r2SCAN+rVV10 gives a rearranged form of bare C54-TiSi2(001), after adsorbing 7.7 Br per nm² (1.57 nm² cell) (remark: a rebuilt layer, which a real surface needn't reach; from a provisional projection) an average ICOHP of intact back bonds to Si and Ti before modification, for surface Ti that bonds to 1 added Br of -1.88 eV and an avg. ICOHP of intact Ti–Si/Ti–Ti back bonds, after modification, surface Ti with 1 added Br of -1.54 eV.